Calculated properties

We ran ωB97M-V/SMD//B3LYP-D4 with no outer waters on the dication [Ce(C6H5O2)(H2O)7]²⁺ in water (capped square antiprismatic, doublet, ligand bound by 1 phenolic O and 1 phenolic OH, protonated at coordinated phenolic O; ligand, in any protonation state: catecholate) and found that its Wiberg bond order from Ce to the ligand's phenolic O is 0.62, its Wiberg bond order from Ce to the ligand's phenolic OH is 0.23, its lowest Wiberg bond order from Ce to water is 0.23 and its highest Wiberg bond order from Ce to water is 0.29.
We ran hybrid DFT (HSE06) on the Si–O complex (Si_Hf–O_i) in monoclinic hafnium(IV) oxide (P2_1/c) (charge state +1, total spin 1/2, approximate point group C1) and found that its net spin on all the Hf atoms is 0.00 electrons, its net spin on all the O atoms is 1.01 electrons and its net spin on all the Si atoms is -0.01 electrons.
We ran ωB97M-V/SMD//B3LYP-D4 on the aqueous reaction Cl2 + SiH(SiH3)3 → SiH3Cl + SiHCl(SiH3)2 (undissociated molecules at 1 mol/L in pure water, no explicit solvent) (remark: checked against only a few measurements) and found that its Gibbs energy of reaction at 25 °C is -348.5 kJ/mol and its electronic energy of reaction is -348.6 kJ/mol.
When the C–Mg complex (C_O–Mg_Si) in low quartz (silicon(IV) oxide) (defect charge +1, C1 point symmetry) is calculated with HSE06 at r²SCAN's lattice, the bond length C-O (the shortest at the defect, 72-site cell, one k-point) is 1.343 Å.
We ran B2GP-PLYP-D3(BJ)//ωB97X-D3(BJ) on the gas-phase dissociative electron attachment e⁻ + InMe2(NSi2H6) → InMe(NSi2H6)⁻ + CH3 (remark: not checked against measurements) and found that its thermochemical threshold energy at 0 K is 0.52 eV.
When the reaction MoO2I2* → MoO2I* + I* on Mo(110) precovered with 8.9 C per nm² (1.12 nm² cell) is calculated with harmonic transition-state theory on RPBE//rev-vdW-DF2 (remark: the surface itself rearranges; the layer rearranges into a higher form than its reference, and a lower one may exist; it may split as it lands; the layer has a lower arrangement that the search missed; may include a further rebuilding of the surface), the log10 of the forward rate constant in s⁻¹ (200 °C) is 11.8, the log10 of the forward rate constant in s⁻¹ (300 °C) is 11.9 and the log10 of the forward rate constant in s⁻¹ (400 °C) is 12.0.
We ran transition-state theory on HSE06-D3(BJ)//r²SCAN+rVV10 on RuO4 adsorbed on Cu2O(100) with a bridging OH density of 5.6 nm⁻², as a model of the native oxide on Cu (1.43 nm² periodic slab, gas held at 10 Pa) (remark: not checked against measurements; an electron probably moves on adsorption; its electronic state is in doubt) and found that its log10 of the equilibrium fractional coverage by the intact molecule, ignoring reactions (250 °C) is 0.0.
When a surface Al atom (bonded to 6 Ru and 4 Al, and to W of the adsorbate; 0.1 Å below the adsorbate-free surface's top heavy atom) beside reacted W(CO)6 (split into C4O4W (on Al and Ru) and 2 × CO (on Ru)) on bare RuAl(110) (coverage 1.00 per nm²) is calculated with r²SCAN on r²SCAN+rVV10 geometries (remark: other products may be lower), the Bader charge of Al (ground state) is 1.82 e and the Bader charge of Al (with the core hole, counting its charge) is 0.33 e.
When B-doped layered hexagonal GaN (8.33% of cation sites, layers held flat) (epitaxially strained to the (0001) plane of the wurtzite phase at +3% biaxial strain, single Ga44B4N48 SQS) is calculated with HSE06 on r²SCAN+rVV10 geometries (remark: this method missed its lab check), the calculated band gap (counting any defect levels) is 3.1 eV.
We ran RPBE//rev-vdW-DF2 on the reaction CH3C(CH)O* → CH3CCH* + O* on Si-terminated CoSi2(111) and found that its activation barrier from the adsorbed reactant is 1.50 eV.
When an isolated pair of neutral Pd and Cs atoms (lowest electronic state found, classical scattering by the repulsive part of the potential, Cs striking Pd at rest, by laboratory energy) is calculated with scalar-relativistic r²SCAN (remark: not checked against measurements), the nuclear stopping cross section (at 225 eV) is 589 eV Å², the nuclear stopping cross section (at 675 eV) is 1180 eV Å², the nuclear stopping cross section (at 2249 eV) is 2260 eV Å² and the nuclear stopping cross section (at 6747 eV) is 3660 eV Å².
We ran PBEsol ΔSCF on r²SCAN geometries on a Mo atom (bonded to 2 O at 2.06 to 2.23 Å and 7 Mo at 2.60 to 3.25 Å; 2.9 Å from the defect's centre; in the electrode's outer plane) at a Mo vacancy (0.3 Å outside the electrode's outer plane) in a stack of amorphous Al2O3 sandwiched between Mo(110) electrodes with 6.2 additional O atoms/nm² (remark: atoms' shifts narrowly missed their lab check; one small model of the interface; the stack has a lower, rebuilt form) and found that its core-level Mo 3d binding-energy shift (relative to the same atom without the defect) is -0.13 eV, its initial-state part of the Mo 3d shift (relative to the same atom without the defect) is -0.09 eV and its final-state (screening) part of the Mo 3d shift (relative to the same atom without the defect) is -0.04 eV.
We ran PBEsol (partly with r²SCAN force constants) + T-matrix and Boltzmann transport on Al on Si's site in β-Si3N4 (P63/m) (charge -1, no free-carrier scattering, averaged over directions) (remark: the same calculation in r2SCAN missed its lab check on dopants that give free carriers; the defect's scattering is probably a little low; this method makes the pure crystal's conductivity far too high) and found that its lattice thermal conductivity at 300 K (1e17 defects/cm³) is 163 W/(m K), its lattice thermal conductivity at 300 K (1e18 defects/cm³) is 162 W/(m K), its lattice thermal conductivity at 300 K (1e19 defects/cm³) is 158 W/(m K), its lattice thermal conductivity at 300 K (1e20 defects/cm³) is 130 W/(m K) and its lattice thermal conductivity at 300 K (1e21 defects/cm³) is 71.3 W/(m K).
We ran ωB97M-V/SMD//B3LYP-D4 on the aqueous cleavage of the Ge-Sn bond of GeH2(OH)-SnH3 (a cluster model of GeSn) by HF (3 further explicit waters, etchant at 1 mol/L, associative path) (remark: this method missed its lab check) and found that its Gibbs energy of the reactant complex relative to the separated reactants (25 °C) is 16.9 kJ/mol, its Gibbs energy of the first transition state relative to the separated reactants (Ge-F forms and 4 H transfers, 25 °C) is 65.2 kJ/mol, its Gibbs energy of the first intermediate relative to the separated reactants (adduct, 25 °C) is 7.2 kJ/mol, its Gibbs energy of the second transition state relative to the separated reactants (Ge-Sn breaks and H transfer, 25 °C) is 108.4 kJ/mol, its Gibbs energy of the second intermediate relative to the separated reactants (with the bond broken and a new group on the center, 25 °C) is 105.9 kJ/mol and its Gibbs energy of the third transition state relative to the separated reactants (H transfer, 25 °C) is 114.6 kJ/mol.
We ran r²SCAN + Landauer transport on the hcp Ru(0001)–hcp Ru(0001) contact with a rock-salt TiN(001) interlayer 4 atomic layers thick (written from the bottom layer up, lattice-matched with 16:11:16 surface cells, strains up to 2.1%, close-packed rows misoriented by 4° at the lower interface and 4° at the upper) (remark: this method missed its lab check on sharp joins of pure metals; an idealized interface) and found that its specific resistance is 1.75 fΩ m², its mean electron reflection probability is 74.8 % and its Landauer conductance per area is 0.4263 ×10¹⁵ S/m².
We ran DFT (PBEsol) on monoclinic (P21/c) HfO2 with Al on 12.5% of the cation sites and compensating vacancies on 3.12% of the O sites, with the dopants clustered on neighbouring sites (relaxed lattice, Hf28Al4O62 simulation cell) (remark: not checked against measurements) and found that its energy relative to the polar Pca21 phase is -48.5 meV per formula unit.
We ran DFT (r2SCAN) on Pca2₁ HfO2 with 3.12% Ba on cation sites, compensated by vacancies on 1.56% of O sites (Hf31BaO63 SQS (one configuration), (001) film strained biaxially by +1%, collective polarization reversal with role reversal of polar and spacer layers) (remark: not checked against measurements) and found that its switching barrier is 29.9 meV per formula unit, its energy of the reversed state relative to the start, with the dopants left in place is 21.8 meV per formula unit and its spontaneous polarization (half the charge switched along c) is 43.4 μC/cm².
We ran hybrid DFT (HSE06) on W on the Ga site (W_Ga) in gallium monophosphide (μ_tot(q = +1) = 2 μB, μ_tot(q = 0) = 1 μB) and found that its mass-weighted displacement ΔQ between the charge states (+1/0) is 1.01 amu^½ Å and its largest displacement of an atom between the charge states (+1/0) is 0.03 Å.
We ran r²SCAN+rVV10 on a short-circuited CoSi2(001)/AlN(0001)/CoSi2(001) capacitor with a wurtzite film and Co-terminated electrodes (8 cation planes thick, fluorite-type CoSi2 strained to fit the film, abrupt single-domain model, planes counted from the interface that the polarization points away from) (remark: not checked against measurements; an electrode reconstructed) and found that its density of states at the Fermi level in cation plane 7 is 0.0029 per eV per cation and its density of states at the Fermi level in cation plane 8 is 0.014 per eV per cation.
We ran ωB97M-V/SMD//B3LYP-D4 on HF-induced Si–O scission of Si(NH2)2(OH)-OSiH3 (SiON cluster model) in water (3 added explicit waters, c(etchant) = 1 mol/L, along the associative path) (remark: this method missed its lab check) and found that its electronic energy of the reactant complex relative to the separated reactants is -60.9 kJ/mol, its electronic energy of the first transition state relative to the separated reactants (Si-O forms) is -47.7 kJ/mol, its electronic energy of the first intermediate relative to the separated reactants (adduct) is -70.8 kJ/mol, its electronic energy of the second transition state relative to the separated reactants (2 H transfers) is -47.0 kJ/mol, its electronic energy of the second intermediate relative to the separated reactants (adduct) is -74.3 kJ/mol and its electronic energy of the third transition state relative to the separated reactants (3 H transfers) is -51.3 kJ/mol.
When polar orthorhombic (Pca21) Hf0.5Zr0.5O2 with Ce on 6.25% of the cation sites ((001) film at 0% biaxial strain, one quasi-random Hf15Zr15Ce2O64 cell, uniform polarization reversal with oxygen crossing the cation planes, through Pbcm) is calculated with DFT (PBEsol) (remark: not checked against measurements), the switching barrier is 152.4 meV per formula unit, the energy of the reversed state relative to the start, with the dopants left in place is 0.0 meV per formula unit and the spontaneous polarization (half the charge switched along c) is 68.8 μC/cm².
We ran ωB97M-V//ωB97X-D3(BJ) on the gas-phase DEA reaction CCl2 + e⁻ → CCl + Cl⁻ (remark: not checked against measurements) and found that its thermochemical threshold energy at 0 K is -0.23 eV.
We ran scalar-relativistic r²SCAN on the C + Mo system (two neutral atoms in free space) (C → Mo (at rest), vs. E_lab, classical scattering on the repulsive part of V(r), lowest state found) (remark: not checked against measurements) and found that its nuclear stopping cross section (at 113 eV) is 53.4 eV Å², its nuclear stopping cross section (at 338 eV) is 96.4 eV Å², its nuclear stopping cross section (at 1125 eV) is 151 eV Å² and its nuclear stopping cross section (at 3376 eV) is 198 eV Å².
When a vacancy on the N sublattice of indium mononitride (net charge +3 per defect, number density 1 x 10^20/cm^3, scattering by free charge carriers excluded) is calculated with HSE06 (partly with r²SCAN force constants) + T-matrix and Boltzmann transport (remark: the same calculation in r2SCAN missed its lab check on dopants that give free carriers; the defect's scattering is probably a little low; a lower structure may have been missed; this charge state may not be the stable one), the mean phonon-defect scattering rate (0.5 THz) is 0.081 ns⁻¹, the mean phonon-defect scattering rate (1 THz) is 1.5 ns⁻¹, the mean phonon-defect scattering rate (1.5 THz) is 11 ns⁻¹, the mean phonon-defect scattering rate (2 THz) is 95 ns⁻¹, the mean phonon-defect scattering rate (3 THz) is 99 ns⁻¹ and the mean phonon-defect scattering rate (4 THz) is 76 ns⁻¹.